Calculated properties

Au2NbTa (P4/mmm) / PET-OMat-S (machine-learned potential) / elastic constant C44 112.2 GPa / Poisson's ratio (Hill average) 0.324 / longitudinal speed of sound in a polycrystal 4.202 km/s / transverse speed of sound in a polycrystal 2.143 km/s / elastic Debye temperature 274.5 K
CN (Pnnm), +1% uniaxial strain along [010], other dimensions held / optB88-vdW / lowest optical phonon at the zone centre (negative if imaginary) 291.3 cm⁻¹
Ni2VIn3Se6 (P-62m) / PBEsol / volume 21.2 Å³ per atom
Cu2GeSTe2 (Imm2), +3% uniaxial strain along [001] / r2SCAN / volume 24.0 Å³ per atom
La3YPSbBi2 (Pm) / PET-MAD-S 1.6 (machine-learned potential) / volume 32.6 Å³ per atom
NiAuBi3 (P21/m) / PET-OMat-S (machine-learned potential) / energy of formation -0.02 eV per atom
ZnCuAu2 (P4/mmm) / r2SCAN / volume 15.0 Å³ per atom
Zr4HfSe10 (P-3m1), +3% uniaxial strain along [11-20] / r²SCAN+rVV10 / lowest optical phonon at the zone centre (negative if imaginary) 13.24 cm⁻¹
Mg5HgS3Se3 (P3m1) / HSE06 / volume 25.0 Å³ per atom
AlFe (Imma), +3% biaxial strain in the (001) plane / r2SCAN / longest distance from Fe to its first shell of neighbours 3.228 Å / strain normal to the (001) plane -1.766 %
W2Ca3N6 (I4/mmm) / HSE06 / theoretical band gap 0.00 eV
CuNbTi2 (Fm-3m) / HSE06 / lowest optical phonon at the zone centre (negative if imaginary) 180.6 cm⁻¹
AgW5 (Cmmm), +1% biaxial strain in the (001) plane / r2SCAN (remark: without LO-TO splitting) / top optical phonon 204 cm⁻¹
Zn5S4Te (I-4m2) / r2SCAN / lattice constant a 3.930 Å / lattice constant c 27.46 Å / density 4.563 g/cm³ / mean distance to the nearest neighbour 2.377 Å
Hg2SnGeP4 (I-4) / MACE-MPA-0 (machine-learned potential) / shear modulus (Hill average) 22.30 GPa / Young's modulus (Hill average) 60.13 GPa / elastic constant C11 87.86 GPa / elastic constant C12 57.09 GPa / elastic constant C13 54.65 GPa / elastic constant C33 86.10 GPa
AgBC4P3N (R3m) / PET-OMAD-S (machine-learned potential) / shear modulus (Hill average) 5.10 GPa / Young's modulus (Hill average) 14.47 GPa / highest zone-centre vibration of the computed cell 2248 cm⁻¹ / Poisson's ratio (Hill average) 0.420 / longitudinal speed of sound in a polycrystal 4.496 km/s / transverse speed of sound in a polycrystal 1.667 km/s
NaK3Cs2H4F2 (C2), +1.5% biaxial strain in the (001) plane, other dimensions held / PBEsol (remark: without LO-TO splitting) / top optical phonon 842 cm⁻¹
Al2Ga2P3Sb (R3m) / LDA / shear modulus (Hill average) 43.42 GPa / Young's modulus (Hill average) 109.4 GPa / elastic constant C11 138.4 GPa / elastic constant C12 47.26 GPa / elastic constant C13 38.61 GPa / elastic constant C33 158.9 GPa
Ga3InN2As2 (P3m1) / HSE06 / volume 17.7 Å³ per atom
Cu2ThSb2 (P-3m1), on the lattice of Na2ThSb2 / PET-OMat-S (machine-learned potential) / lowest optical phonon at the zone centre (negative if imaginary) 87.89 cm⁻¹
Pb2ZnMgBr8 (C2/m), -4.5% uniaxial strain along [010] / rVV10 / lowest optical phonon at the zone centre (negative if imaginary) 19.40 cm⁻¹
Zn5Sc (F-43m) / r2SCAN / density 6.579 g/cm³ / mean distance to the nearest neighbour 2.688 Å / lattice constant a 7.214 Å / mean distance from the Zn site to its first shell of neighbours 2.740 Å
RhYC2 (Amm2), -2% uniaxial strain along [010] / LDA+SOC / theoretical band gap 0.00 eV
vacancy-ordered double perovskite Cs2HfBr6 (Fm-3m) / DD-r²SCANH+SOC / theoretical smallest direct gap 5.807 eV